Simulation summary

r2SCAN+rVV10 predicts that hexagonal Ba2PdCuBi2 (P-6m2) has an electrons per atom (filled shells, Bi 6s) of 1.8, a band centre from the Fermi level (filled shells, Bi 6s) of -10.45 eV, an electrons per atom (filled shells, Bi 6p) of 4.4 and a band centre from the Fermi level (filled shells, Bi 6p) of -1.92 eV.
r²SCAN gives orthorhombic CrNi5Ir2 (Pbam) an electrons per atom (filled shells, Cr 3d) of 5.0, a band centre from the Fermi level (filled shells, Cr 3d) of -2.36 eV, an electrons per atom (filled shells, Ni 3d) of 8.8, a band centre from the Fermi level (filled shells, Ni 3d) of -2.17 eV, an electrons per atom (filled shells, Ir 5d) of 8.0 and a band centre from the Fermi level (filled shells, Ir 5d) of -3.65 eV.
r2SCAN+rVV10 gives triclinic C12H18N8O2 (P-1) an electrons per atom (filled shells, N 2p) of 3.8 and a band centre from the valence band top (filled shells, N 2p) of -5.16 eV.
r²SCAN predicts that NaAgGaF6 (P42nm) has an electrons per atom (filled shells, F 2p) of 5.6 and a band centre from the valence band top (filled shells, F 2p) of -2.91 eV.
r²SCAN gives HfZrPt (P4/mmm) an electrons per atom (filled shells, Hf 5d) of 3.0, a band centre from the Fermi level (filled shells, Hf 5d) of -2.15 eV, an electrons per atom (filled shells, Zr 4d) of 3.1, a band centre from the Fermi level (filled shells, Zr 4d) of -2.00 eV, an electrons per atom (filled shells, Pt 5d) of 8.9 and a band centre from the Fermi level (filled shells, Pt 5d) of -4.08 eV.
r²SCAN predicts that trigonal BaAl2Si2O8 (P-3m1) has an electrons per atom (filled shells, O 2p) of 5.2 and a band centre from the valence band top (filled shells, O 2p) of -2.31 eV.
r2SCAN+U predicts that monoclinic Na2TlNiO4 (P2/m) has an electrons per atom (filled shells, O 2p) of 5.0 and a band centre from the Fermi level (filled shells, O 2p) of -2.34 eV.
r²SCAN predicts that tetragonal CoPt4Be (P4/mmm) has an electrons per atom (filled shells, Co 3d) of 7.6, a band centre from the Fermi level (filled shells, Co 3d) of -2.86 eV, an electrons per atom (filled shells, Pt 5d) of 9.0 and a band centre from the Fermi level (filled shells, Pt 5d) of -3.52 eV.
r²SCAN gives monoclinic Ba2Pd6GaSi (C2/m) an electrons per atom (filled shells, Ga 4p) of 2.3, a band centre from the Fermi level (filled shells, Ga 4p) of -2.65 eV, an electrons per atom (filled shells, Si 3p) of 2.9 and a band centre from the Fermi level (filled shells, Si 3p) of -3.43 eV.
r²SCAN gives orthorhombic V5Ru6Zn (Cmmm) an electrons per atom (filled shells, V 3d) of 3.8, a band centre from the Fermi level (filled shells, V 3d) of -2.83 eV, an electrons per atom (filled shells, Ru 4d) of 7.4, a band centre from the Fermi level (filled shells, Ru 4d) of -3.40 eV, an electrons per atom (filled shells, Zn 3d) of 9.9 and a band centre from the Fermi level (filled shells, Zn 3d) of -7.47 eV.
r²SCAN gives Ti4SiC2Sb (P-6m2) an electrons per atom (filled shells, Ti 3d) of 2.9, a band centre from the Fermi level (filled shells, Ti 3d) of -2.69 eV, an electrons per atom (filled shells, Si 3p) of 2.9, a band centre from the Fermi level (filled shells, Si 3p) of -3.03 eV, an electrons per atom (filled shells, C 2p) of 3.4 and a band centre from the Fermi level (filled shells, C 2p) of -3.67 eV.
r²SCAN predicts that trigonal CaVAsO6 (P-31c) has an electrons per atom (filled shells, O 2p) of 4.9 and a band centre from the valence band top (filled shells, O 2p) of -2.14 eV.
r2SCAN+rVV10 predicts that monoclinic C22H14Cl2O (Pc) has an electrons per atom (filled shells, Cl 3p) of 5.1 and a band centre from the valence band top (filled shells, Cl 3p) of -3.79 eV.
r²SCAN predicts that hexagonal LuAgSn (P63mc) has an electrons per atom (filled shells, Sn 5s) of 1.4, a band centre from the Fermi level (filled shells, Sn 5s) of -8.15 eV, an electrons per atom (filled shells, Sn 5p) of 3.3 and a band centre from the Fermi level (filled shells, Sn 5p) of -2.88 eV.
r²SCAN predicts that SrPt2AlSn (P21/m) has an electrons per atom (filled shells, Pt 5d) of 9.2, a band centre from the Fermi level (filled shells, Pt 5d) of -3.52 eV, an electrons per atom (filled shells, Al 3p) of 2.2, a band centre from the Fermi level (filled shells, Al 3p) of -3.25 eV, an electrons per atom (filled shells, Sn 5s) of 1.5 and a band centre from the Fermi level (filled shells, Sn 5s) of -7.86 eV.
r2SCAN+rVV10 gives AgCuZnGeTe4 (I-4) an electrons per atom (filled shells, Ag 4d) of 9.9, a band centre from the Fermi level (filled shells, Ag 4d) of -4.37 eV, an electrons per atom (filled shells, Cu 3d) of 9.8, a band centre from the Fermi level (filled shells, Cu 3d) of -2.51 eV, an electrons per atom (filled shells, Zn 3d) of 10 and a band centre from the Fermi level (filled shells, Zn 3d) of -7.54 eV.
r2SCAN+rVV10 predicts that monoclinic C20H14OS (P21/m) has an electrons per atom (filled shells, C 2p) of 2.7, a band centre from the valence band top (filled shells, C 2p) of -5.53 eV, an electrons per atom (filled shells, H 1s) of 0.7, a band centre from the valence band top (filled shells, H 1s) of -6.24 eV, an electrons per atom (filled shells, O 2p) of 4.6 and a band centre from the valence band top (filled shells, O 2p) of -3.79 eV.
r²SCAN predicts that SrLaPt2P2 (P63/mmc) has an electrons per atom (filled shells, La 5d) of 2.0, a band centre from the Fermi level (filled shells, La 5d) of -3.22 eV, an electrons per atom (filled shells, La 4f) of 0.2, a band centre from the Fermi level (filled shells, La 4f) of -2.09 eV, an electrons per atom (filled shells, Pt 5d) of 9.1 and a band centre from the Fermi level (filled shells, Pt 5d) of -3.53 eV.
r2SCAN+U gives monoclinic CoB2O4 (C2/c) an electrons per atom (filled shells, Co 3d) of 7.2, a band centre from the valence band top (filled shells, Co 3d) of -2.57 eV, an electrons per atom (filled shells, B 2p) of 1.0, a band centre from the valence band top (filled shells, B 2p) of -6.22 eV, an electrons per atom (filled shells, O 2p) of 5.0 and a band centre from the valence band top (filled shells, O 2p) of -4.19 eV.
r²SCAN predicts that tetragonal Ag4Au4Sb (I4/mmm) has an electrons per atom (filled shells, Sb 5p) of 3.7 and a band centre from the Fermi level (filled shells, Sb 5p) of -3.90 eV.
r2SCAN+rVV10 gives orthorhombic CsCe2Te6 (Amm2) an electrons per atom (filled shells, Cs 5p) of 6.0, a band centre from the Fermi level (filled shells, Cs 5p) of -8.91 eV, an electrons per atom (filled shells, Ce 5d) of 2.2, an electrons per atom (filled shells, Ce 4f) of 1.1, a band centre from the Fermi level (filled shells, Ce 4f) of -0.78 eV and an electrons per atom (filled shells, Te 5s) of 1.8.
r²SCAN gives rhombohedral Ag4BiF8 (R-3m) an electrons per atom (filled shells, Ag 4d) of 9.8, a band centre from the Fermi level (filled shells, Ag 4d) of -1.94 eV, an electrons per atom (filled shells, Bi 6s) of 1.9, a band centre from the Fermi level (filled shells, Bi 6s) of -8.73 eV, an electrons per atom (filled shells, Bi 6p) of 1.0 and a band centre from the Fermi level (filled shells, Bi 6p) of -5.26 eV.
r²SCAN gives tetragonal MnFe3Co4 (P4/mmm) an electrons per atom (filled shells, Mn 3d) of 5.8, a band centre from the Fermi level (filled shells, Mn 3d) of -2.26 eV, an electrons per atom (filled shells, Fe 3d) of 6.6, a band centre from the Fermi level (filled shells, Fe 3d) of -3.25 eV, an electrons per atom (filled shells, Co 3d) of 7.8 and a band centre from the Fermi level (filled shells, Co 3d) of -2.51 eV.
r²SCAN predicts that orthorhombic Mg3NbRh4 (Pmmm) has an electrons per atom (filled shells, Nb 4d) of 4.1, a band centre from the Fermi level (filled shells, Nb 4d) of -3.51 eV, an electrons per atom (filled shells, Rh 4d) of 8.6 and a band centre from the Fermi level (filled shells, Rh 4d) of -2.48 eV.